Simulation summary

The reaction O-Ni(C5H5)* + H2O + H2O → O-Ni(OH)* + CpH + H2O (co-reactant's ligand exchange; following O-H* + NiCp2 → O-Ni(C5H5)* + CpH; the grafted Ni is bonded to one O of the surface) on α-cristobalite SiO2(101) with 4.9 single silanols per nm² (1.63 nm² cell) was studied in r2SCAN+rVV10, where its change in activation energy on including ZPE, with the adsorbed state as the initial state equals -0.12 eV, its ΔE_ZPE of the TS with respect to the separated reactants equals 0.11 eV, its zero-point correction to the co-adsorption energy of both molecules before reaction equals 0.23 eV and its zero-point energy correction to the reaction energy from the separated reactants to the separated products equals 0.04 eV.